Calculated properties

According to r2SCAN+SOC, a neutral vacancy on the Ta sublattice (site 1 of 2) in monoclinic ZrTa2C3 [C2/c] (supercell size: 36 atoms) has a density of states within about 0.4 eV of the Fermi level of 0.235 states/eV per atom.

According to optB88-vdW, a P dopant on a S site in 2H-TaS2 (site fraction 1/16) (remark: doubtful: the cells may differ in a second way, such as a distortion that only some of them made, so their differences needn't come from the stated change) has a density of states within about 0.4 eV of the Fermi level of 0.612 states/eV per atom.

According to HISS, a neutral vacancy on the Ni sublattice in tetragonal PdNi2Si2 [P4/mbm] (supercell size: 30 atoms) has a density of states within about 0.4 eV of the Fermi level of 0.114 states/eV per atom.

At the PBEsol level, trigonal NbW3MoC5 [P3m1] shows a density of states within about 0.4 eV of the Fermi level of 0.300 states/eV per atom.

According to PBEsol, tetragonal ScTa8 [I4/mmm] has a density of states within about 0.4 eV of the Fermi level of 1.364 states/eV per atom.

According to r2SCAN, rhombohedral ordered Si0.5Ge0.125Sn0.375 [R3] has a density of states within about 0.4 eV of the Fermi level of 0.244 states/eV per atom.

At the PBEsol level, a La dopant on a Sr site (16-fold site) in tetragonal Sr2Pd5P2 [P4/mmm] (site fraction 1/8) shows a density of states within about 0.4 eV of the Fermi level of 0.351 states/eV per atom.

At the rVV10 level, Hf2TaSSe5 [P3m1] shows a density of states within about 0.4 eV of the Fermi level of 0.293 states/eV per atom.